Computed values

Q: What does r²SCAN give for K₂La₂Ti₃O₁₀ [#139]?
A: The bulk modulus B0 is 117 GPa.

Q: What does r²SCAN give for GdPt6Si3 [P63/m] (remark: the magnetic order is undecided)?
A: The magnetization M is 0.00 μ_B/atom.

Q: What does r²SCAN give for Ni₃CuAl₂ [#164]?
A: The bulk modulus B0 is 183 GPa.

Task: estimate the r²SCAN result for K₃Ag₃P₂ [#166].
Answer: density 3.95 g/cm3, ΔE vs. competing phases -42 meV atom⁻¹ and atomization energy per atom 2.65 eV atom⁻¹

Task: estimate the HSE06 result for Sr(NO₂)₂ [#2].
Answer: heat of formation -1.00 eV atom⁻¹
Experiment gives Sr(NO2)2 (phase not stated) a formation enthalpy of -762.3 kJ/mol (298 K).

Q: What does PBEsol+DMFT at 600 K with a fixed double counting give for Fe3O4 [I41/amd] (double counting: fixed, kelvin: 600)?
A: The relative DMFT spectral weight of the magnetic ions at the poorer gap edge (taken as 0 for no gap or a gap set by a wide band) is 0.0 %.

Q: What does r²SCAN+rVV10 give for BiMnSe2Br [R-3m]?
A: The heat of formation is -0.75 eV atom⁻¹.

Task: estimate the r²SCAN result for Mg₃TiO₄ [#13].
Answer: heat of formation -2.79 eV atom⁻¹

Task: estimate the PBE result for RbV₂O₄ [#12].
Answer: density 4.17 g/cm3, ΔE vs. competing phases 91 meV atom⁻¹, atomization energy per atom 5.62 eV atom⁻¹ and DOS at EF 0.60 per eV per atom

Q: What does r²SCAN give for Li₂LuScO₄ [#13]?
A: The atomic volume is 10.8 A^3/atom.

Q: What does r²SCAN give for KMgBr₃ [#6]?
A: The calculated direct band gap is 4.61 eV.

Q: What does r²SCAN+rVV10 give for the La₂TeCl₂ (0001) surface [#166]?
A: The surface formation energy is 0.11 J/m².

Q: What does PBE give for RbCuS [#194]?
A: The density is 4.17 g/cm3, the ΔE vs. competing phases is 98 meV atom⁻¹ and the atomization energy per atom is 3.12 eV atom⁻¹.

Task: estimate the r²SCAN result for Ca2PbS3 [P-3m1].
Answer: magnetization M 0.00 μ_B/atom

Task: estimate the r²SCAN+rVV10 result for SrCuSbOSe2 [P21/m].
Answer: heat of formation -1.33 eV atom⁻¹

Q: What does r²SCAN give for sodium tetrathiovanadate [#217]?
A: The magnetization M is 0.00 μ_B/atom.

Q: What does r²SCAN give for Mo₂Be₁₀C₇ [#166]?
A: The density is 4.31 g/cm3, the ΔE vs. competing phases is 19 meV atom⁻¹, the atomization energy per atom is 5.64 eV atom⁻¹ and the DOS at EF is 0.08 per eV per atom.

Task: estimate the HSE06 result for Ac2MgSiO6 [Fm-3m].
Answer: calculated band gap 5.59 eV

Task: estimate the G0W0 with the Bethe-Salpeter equation (from r²SCAN) result for Cs₄SnCl₆ [#167].
Answer: calculated optical energy gap from BSE on top of G0W0 4.78 eV, G0W0-BSE energy of the first direct exciton 4.81 eV and calculated electron–hole binding energy counted in the optical gap E_opt 1.16 eV

Q: What does r²SCAN give for Li₇DyS₅ [#156]?
A: The density is 2.70 g/cm3 and the ΔE vs. competing phases is 36 meV atom⁻¹.

Q: What does r²SCAN give for Ag₂NiVS₄ [#112]?
A: The highest magnetic moment on any atom is 0.82 μ_B, the magnetization is 0.06 T and the min(E_non-FM) − EFM is -43 meV per magnetic atom.

Q: What does r²SCAN+rVV10 give for chalcopyrite cadmium germanium phosphide [#122]?
A: The density is 4.62 g/cm3, the ΔE vs. competing phases is -24 meV atom⁻¹ and the atomization energy per atom is 3.28 eV atom⁻¹.
In the lab, it shows a density of 4.48 g/cm³ (chalcopyrite).

Q: What does HSEsol give for AgCu₃Cl₄ [#121]?
A: The heat of formation is -0.63 eV atom⁻¹.

Task: estimate the r²SCAN result for Fe2RhPd [I4/mmm].
Answer: density 9.78 g/cm3, ΔE vs. competing phases 59 meV atom⁻¹, atomization energy per atom 4.85 eV atom⁻¹ and DOS at EF 0.77 per eV per atom

Q: What does r²SCAN+rVV10 give for brucite (magnesium dihydroxide)?
A: The energy barrier for interlayer sliding is 11.37 meV/Å² and the interlayer sliding barrier (at the harder gap if there are two) is 11.37 meV/Å².

Q: What does r²SCAN give for Fe2Se3 [Cmcm]?
A: The density is 4.53 g/cm3 and the atomization energy per atom is 3.69 eV atom⁻¹.

Task: estimate the PBE result for lithium monosilicide [#88].
Answer: calculated band gap 0.00 eV

Task: estimate the vdW-DF3-opt2 result for cubic potassium hexabromostannate [#225].
Answer: heat of formation -1.19 eV atom⁻¹
In the lab, K2SnBr6 (phase not stated) shows a formation enthalpy of -1218 kJ/mol (298 K).

Q: What does r²SCAN+rVV10 give for NbTeCl₃ [#2]?
A: The magnetization M is 0.00 μ_B/atom.

Task: estimate the r²SCAN+rVV10 result for silver antimony sulfide [#43].
Answer: magnetization M 0.00 μ_B/atom

Task: estimate the r²SCAN result for Ru₂ZrGe [#225].
Answer: heat of formation -0.66 eV atom⁻¹

Q: What does PBE give for CaCu₂AlSe₄ [#121]?
A: The atomic volume is 24.0 A^3/atom.